First-principles data

TaCoRu (P63/mmc) by BEEF-vdW => enthalpy of formation -0.28 eV/atom
Ca2Rh (I4/mmm) by DFT-PBEsol => enthalpy of formation -0.26 eV/atom